When MoP (space group P-6m2) (at 4 GPa) is calculated with r2SCAN meta-GGA, the density of electronic states g(E) within roughly 0.2 eV on either side of the Fermi level is 0.359 states/eV per atom, the mean Fermi speed is 6.600 10⁵ m/s, the unscreened plasma energy averaged over polarisation directions is 5.598 eV, the Drude ħω_p (ab-plane component) is 5.273 eV, the c-axis Drude plasma frequency is 6.196 eV and the orientation-averaged ρλ product is 11.33 10⁻¹⁶ Ω m². When tetragonal RhNiAg<sub>2</sub> (space group P4/mmm) is calculated with r2SCAN meta-GGA, the net spin moment is 0.4 μB per atom.